Computed values

formula; space group; functional; density of states within about 0.2 eV of the Fermi energy [states/eV per atom]
ZrNb3MoN5; Imm2; TM; 0.335